Computed values

## the reaction RhCl(PF3)2* + B* → Rh(PF3)2* + BCl* on Rh(211)
optB88-vdW//rev-vdW-DF2 results
remark: this method puts whole depositions too far uphill; a bond is so stretched that an adsorbate may be little more than its pieces
surface reaction energy ΔE, each adsorbate in its own cell: -0.09 eV

## Al(CH3)2_ads + MoCl4_ads → Al(CH3)2Cl_ads + MoCl3_ads over Mo(111)
RPBE//rev-vdW-DF2 results
remark: this method puts whole depositions too far uphill
surface reaction energy ΔE, each adsorbate in its own cell: -2.23 eV

## the reaction Al(N(CH3)2)(acac)* → Al(acac)* + N(CH3)2* on Al/Rh-terminated RhAl(110), acac: acetylacetonate
RPBE//rev-vdW-DF2 results
remark: this method puts whole depositions too far uphill
surface reaction energy ΔE, each adsorbate in its own cell: 0.40 eV

## the reaction hfac* + N2H4* → Hhfac* + NH2NH* on Cu(111), Hhfac: hexafluoroacetylacetone (enol), hfac: hexafluoroacetylacetonate
RPBE//rev-vdW-DF2 results
remark: not checked against measurements
surface reaction energy ΔE, each adsorbate in its own cell: 0.04 eV

## reaction Ti(NH3)CpCl3* → TiCpCl3* + NH3* on N/Ti-terminated TiN(100)
rev-vdW-DF2 results
remark: this method puts whole depositions too far uphill
surface reaction energy ΔE, each adsorbate in its own cell: 0.06 eV

## H-terminated Si(111) with one H per top-layer Si atom, etch step (*Si)GeHF2 → *SiH + GeF2(g) (GeF2 leaving), in-plane supercell area: 1.15 nm2
HSE06-D3(BJ)//r2SCAN+rVV10 results
remark: not checked against measurements
reaction energy with the products still adsorbed: 0.45 eV

## the reaction Cu(P(CH3)3)(Cp)* → Cu(P(CH3)3)* + (Cp)* on Al-terminated θ-CuAl2(001)
RPBE//rev-vdW-DF2 results
remark: this method puts whole depositions too far uphill
surface reaction energy ΔE, each adsorbate in its own cell: -1.02 eV

## dissociation of adsorbed Ru(C2H5)Cl(CO)3 into adsorbed RuCl(CO)3 and C2H5 on the Al-terminated RuAl(100) surface
RPBE//rev-vdW-DF2 results
remark: this method puts whole depositions too far uphill
surface reaction energy ΔE, each adsorbate in its own cell: -0.69 eV

## H-passivated 4H-SiC(0001) with one H atom per top-layer Si, reaction Si-H* + SiMe3(NMe2) → Si-SiMe3* + HNMe2 (SiMe3(NMe2) = (dimethylamino)trimethylsilane), 0.98 nm² periodic slab model
ωB97M-V//r2SCAN+rVV10 results
remark: not checked against measurements; on the hexagonally stacked one of this polytype's two terraces
reaction energy from the separated reactants to the adsorbed products: 0.43 eV
E(separated products) − E(separated reactants): 0.78 eV
reaction energy for desorption of the gaseous product: 0.35 eV

## I loss from SiI2OCH(CH2N(CH3)2)(CH3)* to give SiIOCH(CH2N(CH3)2)(CH3)* + I* on the Ni/Si-terminated (111) facet of NiSi
RPBE//rev-vdW-DF2 results
remark: not checked against measurements
surface reaction energy ΔE, each adsorbate in its own cell: -0.42 eV

## CHCHO* dissociation into HCO* and CH* on Ru(0001)
RPBE//rev-vdW-DF2 results
remark: not checked against measurements
surface reaction energy ΔE, each adsorbate in its own cell: -0.07 eV

## amorphous TiO2 with 4.1 OH per nm², reaction O-H* + Ru(EtCp)2 → O-Ru(EtCp)* + EtCpH (Ru(EtCp)2 = bis(ethylcyclopentadienyl)ruthenium) at a full inhibitor layer of butanethiol (bound by BuSH + OH* → C4H9S* + H2O; 2.7 per nm²), 1.46 nm² cell
rev-vdW-DF2//r2SCAN+rVV10 results
remark: not checked against measurements; one patch of a glass that a learned potential made
reaction energy from the separated reactants to the adsorbed products: 0.83 eV

## cyclo[CCHCHCHCH]_ad → CHCHCHCHC_ad on the (0001) surface of Co
RPBE//rev-vdW-DF2 results
remark: not checked against measurements
surface reaction energy ΔE, each adsorbate in its own cell: -0.40 eV

## F-doped silicon oxide (SiOF) with 7 at.% F (amorphous Si36F8O68 model), reaction Si-F + HBr → Si-Br + HF of one molecule with one Si-F bond, average of 3 typical bonds
PBE0-D3(BJ) on r2SCAN+rVV10 geometries results
remark: the same calculation in r2SCAN+rVV10 missed its lab check on reaction energies; the glass is a bond-switching model
reaction energy E_rxn (w.r.t. the isolated molecule and bare glass, by-product outgassed, negative if downhill): 0.63 eV

## reaction of adsorbed Mo(NH)Br4 with adsorbed H to produce adsorbed Mo(NH)Br3 and HBr on the Mo/N-terminated (001) surface of β-Mo2N
r2SCAN+rVV10//rev-vdW-DF2 results
remark: this method puts whole depositions too far uphill; the program warned about an electronic state
surface reaction energy ΔE, each adsorbate in its own cell: 1.39 eV

## surface step WCl6* + SiCl3* → WCl5* + SiCl4* on the silicon-terminated (112) face of tetragonal WSi2
optB88-vdW//rev-vdW-DF2 results
remark: this method puts whole depositions too far uphill
surface reaction energy ΔE, each adsorbate in its own cell: 0.06 eV

## the reaction SiCl3CH3* → SiCl2CH3* + Cl* on Si-terminated C49-TiSi2(021) (axes a < c < b)
optB88-vdW//rev-vdW-DF2 results
remark: not checked against measurements
surface reaction energy ΔE, each adsorbate in its own cell: -1.00 eV

## SiCl2(ads) → SiCl(ads) + Cl(ads) on Ni-terminated δ-Ni2Si(100) (axes b < a < c)
r2SCAN+rVV10//rev-vdW-DF2 results
remark: not checked against measurements
surface reaction energy ΔE, each adsorbate in its own cell: -0.01 eV

## reaction MoI4* + Si* → MoI3* + SiI* on Si-terminated Mo3Si(110)
r2SCAN+rVV10//rev-vdW-DF2 results
remark: this method puts whole depositions too far uphill
surface reaction energy ΔE, each adsorbate in its own cell: -0.52 eV

## W(110) with a (2×1) array of threefold-coordinated O adatoms at a coverage of 0.5 ML, reaction aniline → C6H6N* + H* (by C-H scission, with the H going to the surface's O), 1.13 nm² periodic slab model
rev-vdW-DF2//r2SCAN+rVV10 results
remark: not checked against measurements
reaction energy from the separated reactants to the adsorbed products: -0.22 eV

## the reaction CH2CH* → CH2C* + H* on Si-terminated NiSi2(111)
optB88-vdW//rev-vdW-DF2 results
remark: not checked against measurements
surface reaction energy ΔE, each adsorbate in its own cell: 0.59 eV

## amorphous SiO2 with 4.1 OH per nm², reaction C3H9OSi* + H* → C3H10OSi at a full inhibitor layer of (diethylamino)trimethylsilane (bound by SiMe3(NEt2) + H* → SiC3H9* + C4H11N; 2.8 per nm²), 1.45 nm² cell
ωB97M-V//r2SCAN+rVV10 results
remark: r2SCAN+rVV10 missed its lab check on layers' densities and losses; one patch of a glass that a learned potential made; the slab has a lower form
E_rxn, adsorbed final state: 1.45 eV
ΔE_rxn to the separated products: 2.17 eV
reaction energy for desorption of the gaseous product: 0.72 eV

## Si0.5Ge0.5(100)-(2×1), with one H on each dimer atom, reaction Si-H* + GeH4 → Si-GeH3* + H2, 1.22 nm² cell
optB88-vdW//r2SCAN+rVV10 results
remark: not checked against measurements; one random arrangement of the alloy; other bonds change too
reaction energy from the separated reactants to the adsorbed products: -0.43 eV
E(separated products) − E(separated reactants): -0.38 eV
reaction energy for desorption of the gaseous product: 0.05 eV

## dissociation of adsorbed SiCl3N(CH3)2 into adsorbed N(CH3)2 and SiCl3 on the Si-terminated CoSi2(111) surface
r2SCAN+rVV10//rev-vdW-DF2 results
remark: not checked against measurements
surface reaction energy ΔE, each adsorbate in its own cell: -1.00 eV